{"compound": "Zr6TcSb2", "space_group": "P-62m", "method": "r2SCAN meta-GGA", "mass density [g cm⁻³]": 7.51, "energy of cohesion [eV atom⁻¹]": 5.64, "DOS at EF [per eV per atom]": 0.867}